r2SCAN+rVV10 run on ordered Sr0.25Ca0.75Te (space group Cmmm, #65), (201) face, SrCa3Te4 termination above SrCa3Te4, from the bulk band edges finished: EA = 2.78 eV